We ran DFT (r2SCAN) on ordered W₀.₇₅Mo₀.₂₅O₃ [Pmm2, No. 25] (remark: doubtful) and found that its electron effective mass m* is 0.27 m_e.